Computed values

Calculations on the gas-phase dissociation Ti(OMe)2 → Ti(OMe) + OCH3 with B2GP-PLYP-D3(BJ)//ωB97X-D3(BJ) (remark: not checked against measurements; a ground state's spin is unsure) yield a bond dissociation energy at 0 K of 5.13 eV.
Calculations on the gas-phase dissociation SeH(SiMe3) → Se(SiMe3) + H with CCSD(T)//ωB97X-D3(BJ) (remark: not checked against measurements) yield a bond dissociation energy at 0 K of 3.29 eV.
Calculations on the gas-phase dissociation HNO3 → NO2 + OH (parent molecule: nitric acid) with B2GP-PLYP-D3(BJ)//ωB97X-D3(BJ) (remark: not checked against measurements) yield a bond dissociation energy at 0 K of 1.91 eV.
With ωB97M-V//ωB97X-D3(BJ), we obtain for the gas-phase dissociation nPrSH → nPr + SH (parent molecule: 1-propanethiol) (remark: not checked against measurements) a bond dissociation energy at 0 K of 3.15 eV.